Task: estimate the r²SCAN result for alpha-PbO2-type CaCl<sub>2</sub>.
Answer: computed band gap 6.2 eV
As measured, CaCl2 (Pnnm) has a band gap of 10.5 eV (single crystal, XPS and quantum yield).

Task: estimate the r²SCAN result for W<sub>2</sub>RhZn (P4/nmm).
Answer: computed band gap 0.0 eV

Task: estimate the HSE06 result for Cs<sub>2</sub>SiSb<sub>2</sub> (Ibam).
Answer: computed band gap 1.2 eV

Q: What does HSE06 give for Fe2GeO5 (Ima2)?
A: The computed band gap is 4.1 eV.

Task: estimate the r2SCAN+U+rVV10 result for Sn<sub>3</sub>VO<sub>5</sub> (P2<sub>1</sub>/c).
Answer: computed band gap 1.1 eV

Q: What does HSE06 with spin-orbit coupling give for LaIrS<sub>3</sub> (Pnma)?
A: The computed band gap is 1.5 eV.

Task: estimate the HSEsol result for Ca<sub>21</sub>Bi<sub>8</sub>Br<sub>18</sub> (Fm-3m).
Answer: computed band gap 2.0 eV

Q: What does r²SCAN give for Al<sub>3</sub>NbO<sub>6</sub> (Cm) (NM calculation)?
A: The computed band gap is 0.0 eV.

Task: estimate the r²SCAN result for Co<sub>6</sub>Rh<sub>4</sub>Pd<sub>9</sub>Sn (P4/mmm).
Answer: computed band gap 0.0 eV

Q: What does r²SCAN give for Be<sub>3</sub>In<sub>2</sub>O<sub>4</sub> (P6<sub>3</sub>/mmc)?
A: The computed band gap is 0.6 eV.

Q: What does r²SCAN give for TaFeSi (Pnma) (NM calculation)?
A: The computed band gap is 0.0 eV.

Q: What does GW (G0W0 from r2SCAN) give for CsPO<sub>3</sub> (P2<sub>1</sub>2<sub>1</sub>2<sub>1</sub>) (start: r²SCAN)?
A: The computed band gap is 8.9 eV.

Task: estimate the r2SCAN+rVV10 result for Sn2GeO4 (P21).
Answer: computed band gap 0.0 eV

Q: What does r2SCAN+rVV10 give for PmTaBr<sub>8</sub> (P-1) (remark: 4f levels left out)?
A: The computed band gap is 2.3 eV.

Task: estimate the r2SCAN+rVV10 result for BiSc<sub>3</sub>O<sub>6</sub> (P2<sub>1</sub>/c).
Answer: computed band gap 3.8 eV

Q: What does HSE06 give for Al4Si13O32 (P1)?
A: The computed band gap is 6.7 eV.